Calculated properties

Calculations on ScAl3As4S16 (I-4) with PET-OMat-S (machine-learned potential) yield a volume of 26.2 Å³ per atom.

With DFT (r2SCAN), we obtain for the (010) Ca3Ir2Ge4 surface (C2/m) (6.4 Å thick film) a mean distance to the nearest neighbour of 2.587 Å, a distance between the film's outermost nuclei of 4.658 Å and a shortest distance between two atoms of 2.342 Å.

With SOGGA, we obtain for the (100) surface of PrSn2 (Cmmm) (4.5 Å film) a net magnetic moment of 0.95 μB per atom.

Calculations on a neutral missing scandium atom in Sc2HfN3 (P-3m1) (calculated in a cell of 24 atoms) with MN15-L yield a density of states within about 0.4 eV of the Fermi level of 0.097 states/eV per atom.